Hartree-Fock run on WAs2 (space group P-6m2) finished: volume = 19.7 Å³ per atom
PBEsol+D3(BJ) run on CaCdH2O2F2 (space group Pm) finished: calculated band gap = 3.13 eV